Calculated properties

## Zr2NiSbP in P6_3/mmc, No. 194, +1.2% biaxial strain parallel to (0001)
DFT-r2SCAN results
perpendicular strain ε⊥ along the (0001) normal: -1.655 %

## Co2Pt in P-3m1, No. 164, -1% biaxial strain parallel to (0001)
DFT-PBEsol results
perpendicular strain ε⊥ along the (0001) normal: 0.678 %

## BaLaPd2P2 in P-3m1, -3.6% biaxial strain in the (0001) plane
DFT-r2SCAN results
perpendicular strain ε⊥ along the (0001) normal: 2.732 %

## CoAgCu3 in R3m, No. 160, -3% biaxial strain parallel to (0001)
DFT-r2SCAN results
perpendicular strain ε⊥ along the (0001) normal: 2.079 %

## IrAg2CuAl4 in P3m1, No. 156, +0.5% biaxial strain parallel to (0001)
DFT-r2SCAN results
perpendicular strain ε⊥ along the (0001) normal: -0.450 %

## InAl4As4Sb in R3m, No. 160, -1% biaxial strain parallel to (0001)
DFT-HSE06 results
perpendicular strain ε⊥ along the (0001) normal: 0.520 %

## Nb3CrC3 in R3m, No. 160, +1.5% biaxial strain parallel to (0001)
DFT-r2SCAN results
perpendicular strain ε⊥ along the (0001) normal: -0.982 %

## AuAgCl6 in P312, No. 149, +1.5% biaxial strain parallel to (0001)
DFT-HSE06 results
perpendicular strain ε⊥ along the (0001) normal: -1.035 %

## Pb2CaB6O12 in R-3, No. 148, -1.5% biaxial strain parallel to (0001)
r2SCAN+rVV10 results
perpendicular strain ε⊥ along the (0001) normal: 1.108 %

## WSe2 in P-6m2, +1.5% biaxial strain in the (0001) plane
HSE06+D3 results
perpendicular strain ε⊥ along the (0001) normal: -0.535 %

## NiTiO3 in R32, No. 155, -1.5% biaxial strain parallel to (0001)
DFT-r2SCAN results
remark: not the ground state
perpendicular strain ε⊥ along the (0001) normal: 1.401 %

## CsLiZrF6 in P312, +1.5% biaxial strain in the (0001) plane
DFT-HSE06 results
perpendicular strain ε⊥ along the (0001) normal: -1.221 %

## ordered ZrS0.2Se1.8 in P3m1, No. 156, -2% biaxial strain parallel to (0001)
HSE06+D3 results
perpendicular strain ε⊥ along the (0001) normal: 0.757 %

## W2Mo2Se3Te5 in P3m1, No. 156, -1.5% biaxial strain parallel to (0001)
r2SCAN+rVV10 results
perpendicular strain ε⊥ along the (0001) normal: 0.759 %

## PbCdSTe in R3m, No. 160, -1.5% biaxial strain parallel to (0001)
DFT-HSE06 results
perpendicular strain ε⊥ along the (0001) normal: 1.497 %

## InGa5P2Sb4 in P3m1, No. 156, -1.5% biaxial strain parallel to (0001)
DFT-r2SCAN results
perpendicular strain ε⊥ along the (0001) normal: 0.570 %

## AlB2-type VB2, -0.8% biaxial strain parallel to (0001)
DFT-r2SCAN results
perpendicular strain ε⊥ along the (0001) normal: 0.391 %

## W2SSe2Te in P3m1, No. 156, +1.6% biaxial strain parallel to (0001)
HSE06+D3 results
perpendicular strain ε⊥ along the (0001) normal: -0.561 %

## Ge2MnTe4 in R-3m, No. 166, +1% biaxial strain parallel to (0001)
r2SCAN+rVV10 results
perpendicular strain ε⊥ along the (0001) normal: -0.771 %

## Ba3Mn2FeO9 in P3m1, No. 156, -1.5% biaxial strain parallel to (0001)
DFT-r2SCAN results
perpendicular strain ε⊥ along the (0001) normal: 0.454 %

## Ca2PdAu3In2 in P3m1, No. 156, +1% biaxial strain parallel to (0001)
DFT-r2SCAN results
perpendicular strain ε⊥ along the (0001) normal: -0.908 %

## MnFeCoNi in R3m, +1.5% biaxial strain in the (0001) plane
DFT-PBEsol results
perpendicular strain ε⊥ along the (0001) normal: -0.664 %

## Ti3Te4 in R-3, +2% biaxial strain in the (0001) plane
DFT-r2SCAN results
perpendicular strain ε⊥ along the (0001) normal: -2.312 %

## Fe3Ni5 in R-3m, +0.8% biaxial strain in the (0001) plane
DFT-PBEsol results
perpendicular strain ε⊥ along the (0001) normal: -0.422 %

## AuIn2SnBi in P3m1, No. 156, +3% biaxial strain parallel to (0001)
DFT-r2SCAN results
perpendicular strain ε⊥ along the (0001) normal: -3.307 %

## Zr2TiS2Se4 in P3m1, No. 156, -2% biaxial strain parallel to (0001)
r2SCAN+D3(BJ) results
perpendicular strain ε⊥ along the (0001) normal: 0.941 %

## InGeP in P3m1, +1.5% biaxial strain in the (0001) plane
DFT-HSE06 results
perpendicular strain ε⊥ along the (0001) normal: -0.585 %

## Mn2Ga2Si in P-3m1, -1% biaxial strain in the (0001) plane
DFT-PBEsol results
perpendicular strain ε⊥ along the (0001) normal: 0.341 %

## HfCoNiSi3 in R3m, No. 160, +1.5% biaxial strain parallel to (0001)
DFT-r2SCAN results
perpendicular strain ε⊥ along the (0001) normal: -1.320 %

## UCoAl in P-62m, +0.75% biaxial strain in the (0001) plane
DFT-PBEsol results
perpendicular strain ε⊥ along the (0001) normal: -0.701 %

## GaBPAs in R3m, No. 160, +1.2% biaxial strain parallel to (0001)
DFT-HSE06 results
perpendicular strain ε⊥ along the (0001) normal: -0.392 %

## PtNi7 in P-6m2, No. 187, -1.2% biaxial strain parallel to (0001)
DFT-r2SCAN results
perpendicular strain ε⊥ along the (0001) normal: 0.910 %